InAlN2 (space group Pmm2), Si substituting for In (site 1 of 2), 1 in 12
functional: PET-OMat-S (machine-learned potential)
substitution energy E_sub: -2.78 eV

RhNiSi2 (space group P4mm), Sb substituting for Si (next to 4 Ni, 2 Rh and 4 Si), 1 in 16
functional: r2SCAN+rVV10
substitution energy E_sub: 1.39 eV

HfTa5C6 (space group C2/m), titanium on the tantalum site (TiTa) (site 3 of 3), 1/15 substitution
functional: r2SCAN
substitution energy E_sub: -0.88 eV

Sn3Ge4 (space group R-3m), gallium on the germanium site (GaGe) (site 2 of 4), 1/24 substitution
functional: r2SCAN
substitution energy E_sub: 0.12 eV

ZrNb2MoS8 (space group P3m1), tantalum on the niobium site (TaNb) (site 1 of 2), 1/6 substitution
functional: r2SCAN+rVV10
remark: doubtful: it includes the strain energy of another functional's geometry
substitution energy E_sub: -0.27 eV

Pt5Se9Te (space group P1), iron on the platinum site (FePt) (site 5 of 5), 1/10 substitution
functional: HSE06
remark: doubtful: it includes the strain energy of another functional's geometry
substitution energy E_sub: 1.12 eV

Mg3Y3Ir2Al (space group P31m), palladium on the iridium site (PdIr), 1/6 substitution
functional: HSE06
remark: doubtful: it includes the strain energy of another functional's geometry
substitution energy E_sub: -0.40 eV

chalcopyrite CdSnAs2 (space group I-42d), silver on the tin site (AgSn), 1/8 substitution
functional: r2SCAN
substitution energy E_sub: 2.25 eV